Ba3WO6 (R-3), -0.8% biaxial strain in the (0001) plane; r2SCAN meta-GGA; effective mass of electrons: 1.04 m0
ScAlN2 (P4/mmm, No. 123), biaxially strained by -1.6% in the (110) plane; GGA-PBEsol; effective mass of electrons: 0.19 m0
BaCaHf2O6 (P4/mmm, No. 123); GGA-PBEsol; effective mass of electrons: 0.47 m0
Al5P4As (Imm2, No. 44); GGA-PBEsol (remark: doubtful); effective mass of electrons: 0.31 m0
Pb4Zr2Sb2O13 (Imm2, No. 44); GGA-PBEsol; effective mass of electrons: 0.36 m0
GeY2S4 (I-4m2); DFT-LDA; effective mass of electrons: 0.35 m0
MgZn4S5 (R3m, No. 160), biaxially strained by -1.5% in the (0001) plane; GGA-PBEsol; effective mass of electrons: 0.18 m0
rock-salt GaN, -0.8% strain applied along the [111] axis; PW91; effective mass of electrons: 0.22 m0; vs observed: unstrained GaN (wurtzite): electron mass 0.2 m_e (Gamma valley)
LaAgTi2O6 (P4/mmm), +2.4% biaxial strain in the (001) plane; PBEsol+U (remark: doubtful); effective mass of electrons: 0.72 m0
Li6BiAs (P4/mmm, No. 123); DFT-LDA; effective mass of electrons: 0.36 m0
ZrTiCo2As2 (P-4m2, No. 115); GGA-PBEsol (remark: doubtful); effective mass of electrons: 2.05 m0
SrCaAsI (Pmm2, No. 25), biaxially strained by -0.5% in the (001) plane; LAK; effective mass of electrons: 0.32 m0